tetragonal Ca2GeNi2Si [P4mm, No. 99] was studied in r2SCAN, where its absorption cross section per unit volume of a small sphere in water from 400 to 700 nm equals 25 μm²/μm³ and its absorption cross section per unit volume of a small sphere in water from 700 to 1350 nm equals 9.7 μm²/μm³.

Within r2SCAN, tetragonal CoFePd4 [P4/mmm, No. 123] is found to have an absorption cross section per unit volume of a small sphere in water from 400 to 700 nm of 15 μm²/μm³ and an absorption cross section per unit volume of a small sphere in water from 700 to 1350 nm of 4.1 μm²/μm³.

Within r2SCAN, orthorhombic AlScY2 [Imm2, No. 44] is found to have an absorption cross section per unit volume of a small sphere in water from 400 to 700 nm of 18 μm²/μm³ and an absorption cross section per unit volume of a small sphere in water from 700 to 1350 nm of 5.9 μm²/μm³.

Within r2SCAN+rVV10, monoclinic AsLa4SbSe2 [P2/m, No. 10] is found to have an absorption cross section per unit volume of a small sphere in water from 400 to 700 nm of 10 μm²/μm³ and an absorption cross section per unit volume of a small sphere in water from 700 to 1350 nm of 18 μm²/μm³.

Within r2SCAN, tetragonal IrPtZr6 [I4/mmm, No. 139] is found to have an absorption cross section per unit volume of a small sphere in water from 400 to 700 nm of 16 μm²/μm³ and an absorption cross section per unit volume of a small sphere in water from 700 to 1350 nm of 3.8 μm²/μm³.

orthorhombic Cu2MgZn10 [Fmmm, No. 69] was studied in r2SCAN, where its absorption cross section per unit volume of a small sphere in water from 400 to 700 nm equals 8.8 μm²/μm³ and its absorption cross section per unit volume of a small sphere in water from 700 to 1350 nm equals 2.0 μm²/μm³.

orthorhombic Al3Ir2Sr [Cmcm, No. 63] was studied in r2SCAN, where its absorption cross section per unit volume of a small sphere in water from 400 to 700 nm equals 25 μm²/μm³ and its absorption cross section per unit volume of a small sphere in water from 700 to 1350 nm equals 6.6 μm²/μm³.

Within r2SCAN, rhombohedral IrPdRh2 [R-3m, No. 166] is found to have an absorption cross section per unit volume of a small sphere in water from 400 to 700 nm of 7.6 μm²/μm³ and an absorption cross section per unit volume of a small sphere in water from 700 to 1350 nm of 1.5 μm²/μm³.

HfTiN2 [I41/amd] was studied in r2SCAN, where its absorption cross section per unit volume of a small sphere in water from 400 to 700 nm equals 51 μm²/μm³ and its absorption cross section per unit volume of a small sphere in water from 700 to 1350 nm equals 1.3 μm²/μm³.

tetragonal BNi4Pd2Sc2 [P4/mmm, No. 123] was studied in r2SCAN, where its absorption cross section per unit volume of a small sphere in water from 400 to 700 nm equals 14 μm²/μm³ and its absorption cross section per unit volume of a small sphere in water from 700 to 1350 nm equals 2.9 μm²/μm³.

Within r2SCAN, hexagonal AuIrPdZn3Zr3 [P-6, No. 174] is found to have an absorption cross section per unit volume of a small sphere in water from 400 to 700 nm of 14 μm²/μm³ and an absorption cross section per unit volume of a small sphere in water from 700 to 1350 nm of 5.4 μm²/μm³.

Within r2SCAN, monoclinic Al3Si2Zr2 [C2/m, No. 12] is found to have an absorption cross section per unit volume of a small sphere in water from 400 to 700 nm of 11 μm²/μm³ and an absorption cross section per unit volume of a small sphere in water from 700 to 1350 nm of 5.2 μm²/μm³.

rock salt gadolinium arsenide was studied in r2SCAN+rVV10, where its absorption cross section per unit volume of a small sphere in water from 400 to 700 nm equals 12 μm²/μm³ and its absorption cross section per unit volume of a small sphere in water from 700 to 1350 nm equals 4.5 μm²/μm³.

hexagonal RuScSi was studied in r2SCAN, where its absorption cross section per unit volume of a small sphere in water from 400 to 700 nm equals 11 μm²/μm³ and its absorption cross section per unit volume of a small sphere in water from 700 to 1350 nm equals 2.5 μm²/μm³.

Within r2SCAN, hexagonal BNi4Sr [P6/mmm, No. 191] is found to have an absorption cross section per unit volume of a small sphere in water from 400 to 700 nm of 18 μm²/μm³ and an absorption cross section per unit volume of a small sphere in water from 700 to 1350 nm of 5.3 μm²/μm³.

Within r2SCAN, tetragonal Au4Ba2In3Sn [P-4m2, No. 115] is found to have an absorption cross section per unit volume of a small sphere in water from 400 to 700 nm of 25 μm²/μm³ and an absorption cross section per unit volume of a small sphere in water from 700 to 1350 nm of 4.8 μm²/μm³.

Within r2SCAN, SrMgGe3 [Cmcm] is found to have an absorption cross section per unit volume of a small sphere in water from 400 to 700 nm of 11 μm²/μm³ and an absorption cross section per unit volume of a small sphere in water from 700 to 1350 nm of 11 μm²/μm³.

monoclinic GeIrY2 [P2_1/m, No. 11] was studied in r2SCAN, where its absorption cross section per unit volume of a small sphere in water from 400 to 700 nm equals 19 μm²/μm³ and its absorption cross section per unit volume of a small sphere in water from 700 to 1350 nm equals 5.8 μm²/μm³.

Within r2SCAN, tetragonal AsPd2Sc5 [I4/mcm, No. 140] is found to have an absorption cross section per unit volume of a small sphere in water from 400 to 700 nm of 21 μm²/μm³ and an absorption cross section per unit volume of a small sphere in water from 700 to 1350 nm of 5.9 μm²/μm³.

MgFeRh [P4/nmm] was studied in r2SCAN, where its absorption cross section per unit volume of a small sphere in water from 400 to 700 nm equals 13 μm²/μm³ and its absorption cross section per unit volume of a small sphere in water from 700 to 1350 nm equals 4.9 μm²/μm³.

Within r2SCAN, tetragonal BCPdY [P4/nmm, No. 129] is found to have an absorption cross section per unit volume of a small sphere in water from 400 to 700 nm of 13 μm²/μm³ and an absorption cross section per unit volume of a small sphere in water from 700 to 1350 nm of 8.7 μm²/μm³.

Within r2SCAN, hexagonal AuSiY [P-6m2, No. 187] is found to have an absorption cross section per unit volume of a small sphere in water from 400 to 700 nm of 23 μm²/μm³ and an absorption cross section per unit volume of a small sphere in water from 700 to 1350 nm of 7.1 μm²/μm³.

WCrNiIr [Pmmm] was studied in r2SCAN, where its absorption cross section per unit volume of a small sphere in water from 400 to 700 nm equals 7.4 μm²/μm³ and its absorption cross section per unit volume of a small sphere in water from 700 to 1350 nm equals 2.9 μm²/μm³.

orthorhombic NiSeSn [Pca2_1, No. 29] was studied in r2SCAN, where its absorption cross section per unit volume of a small sphere in water from 400 to 700 nm equals 10 μm²/μm³ and its absorption cross section per unit volume of a small sphere in water from 700 to 1350 nm equals 2.5 μm²/μm³.